Formula	Case	Functional	Remark	Result
p(2×2) asymmetric-dimer reconstruction of clean Si(100)	surface Si atom (bonded to 3 Si, and to Hf of the adsorbate; 0.1 Å below the adsorbate-free surface's top heavy atom; one of 2 alike) beside intact adsorbed HfCl4, adsorbed at an areal density of 0.85/nm²	PBEsol ΔSCF on r²SCAN+rVV10 geometries	its lab check passed, but had no case like this; at best metastable, as a reacted form is lower	core-level Si 2p3/2 binding energy (from the vacuum level of the adsorbate-free surface, calibrated to one measured line) 103.98 eV; core-level Si 2p3/2 binding-energy shift (relative to the substrate's own line) -0.36 eV
bare C54-TiSi2(001)	surface Si atom (bonded to 2 Si and 4 Ti, and to C of the adsorbate; 0.1 Å above the adsorbate-free surface's top heavy atom) beside intact adsorbed pyrrole, coverage 0.64 per nm²	r²SCAN ΔSCF on r²SCAN+rVV10 geometries	its lab check passed, but had no case like this; the thin slab distorts; the surface is metastable, as it has a lower form	core-level Si 2p3/2 binding energy (from the Fermi level, calibrated to one measured line) 99.27 eV; core-level Si 2p3/2 binding-energy shift (relative to the substrate's own line) 0.30 eV; initial-state part of the Si 2p3/2 shift (relative to the substrate's own line) 0.25 eV; final-state (screening) part of the Si 2p3/2 shift (relative to the substrate's own line) 0.05 eV
α-cristobalite SiO2(101) with 4.9 Si-CH3 per nm²	surface Si atom (bonded to 3 O, and to F of the adsorbate; 2.3 Å below the adsorbate-free surface's top heavy atom) beside reacted ClF3 (split into ClF (with no bond to the surface), CH3F (with CH3 from the slab, with no bond to the surface) and F (on Si)), coverage 0.61 per nm²	PBEsol ΔSCF on r²SCAN+rVV10 geometries	its lab check passed, but had no case like this; other products may be lower	core-level Si 2p3/2 binding energy (from the vacuum level of the adsorbate-free surface, calibrated to one measured line) 107.97 eV; core-level Si 2p3/2 binding-energy shift (relative to the substrate's own line) 0.76 eV
amorphous Si3N4 with 4.3 NH2 and 4.3 NH per nm²	Si atom (bonded to H and 3 Cl, and to N of the surface) of intact adsorbed SiHCl3, coverage 0.86 per nm²	HSE06 ΔSCF on r²SCAN+rVV10 geometries	its lab check passed, but had no case like this; one small patch, and a learned potential made the glass; the surface is metastable, as it has a lower form	core-level Si 2p3/2 binding energy (from the vacuum level of the adsorbate-free surface, calibrated to one measured line) 106.95 eV; core-level Si 2p3/2 binding-energy shift (relative to the substrate's own line) 1.69 eV